{"formula": "γ-LiBO2", "xc": "an optimally tuned hybrid (PBE-based)", "calculated E_g^dir − E_g (optimally tuned hybrid) [eV]": 0.06, "tuned fraction of short-range exact exchange [%]": 36.1, "mean-square spread of the Wannier orbital chosen for optimal tuning [Å²]": 1.88}
{"formula": "Au2Cs3N3", "sg": "C2/m, #12", "xc": "an optimally tuned hybrid (PBE-based, with a spin-orbit correction)", "calculated E_g^dir − E_g (optimally tuned hybrid) [eV]": 0.36}
{"formula": "Li7N2Cl", "sg": "R-3m, #166", "xc": "an optimally tuned hybrid (PBE-based)", "calculated E_g^dir − E_g (optimally tuned hybrid) [eV]": 0.12, "tuned fraction of short-range exact exchange [%]": 22.6, "mean-square spread of the Wannier orbital chosen for optimal tuning [Å²]": 2.08}
{"formula": "ferroelectric TaLiO3", "xc": "an optimally tuned hybrid (PBE-based, with a spin-orbit correction)", "calculated E_g^dir − E_g (optimally tuned hybrid) [eV]": 0.02}
{"formula": "CdBiO2I", "sg": "Amm2, #38", "xc": "an optimally tuned hybrid (PBE-based, with a spin-orbit correction)", "calculated E_g^dir − E_g (optimally tuned hybrid) [eV]": 0.14}
{"formula": "Rh2TeBr5", "sg": "C2/m, #12", "xc": "an optimally tuned hybrid (PBE-based, with a spin-orbit correction)", "calculated E_g^dir − E_g (optimally tuned hybrid) [eV]": 0.00}
{"formula": "Al2SiCN2", "sg": "R3m, #160", "xc": "an optimally tuned hybrid (PBE-based)", "calculated E_g^dir − E_g (optimally tuned hybrid) [eV]": 1.23, "tuned fraction of short-range exact exchange [%]": 25.1}
{"formula": "BaRaBr4", "sg": "P4/mmm, #123", "xc": "an optimally tuned hybrid (PBE-based, with a spin-orbit correction)", "calculated E_g^dir − E_g (optimally tuned hybrid) [eV]": 0.02}
{"formula": "Tl3YBr6", "sg": "P21/c", "xc": "an optimally tuned hybrid (PBE-based, with a spin-orbit correction)", "calculated E_g^dir − E_g (optimally tuned hybrid) [eV]": 0.08}
{"formula": "Na4VO4F", "sg": "P21", "xc": "an optimally tuned hybrid (PBE-based)", "calculated E_g^dir − E_g (optimally tuned hybrid) [eV]": 0.03, "tuned fraction of short-range exact exchange [%]": 25.7, "mean-square spread of the Wannier orbital chosen for optimal tuning [Å²]": 1.00}
{"formula": "Cu2RbI3", "sg": "Cmcm, #63", "xc": "an optimally tuned hybrid (PBE-based, with a spin-orbit correction)", "calculated E_g^dir − E_g (optimally tuned hybrid) [eV]": 0.00}
{"formula": "Ca3MgSi2O8", "sg": "P21/c", "xc": "an optimally tuned hybrid (PBE-based)", "calculated E_g^dir − E_g (optimally tuned hybrid) [eV]": 0.04, "tuned fraction of short-range exact exchange [%]": 34.8, "mean-square spread of the Wannier orbital chosen for optimal tuning [Å²]": 0.94}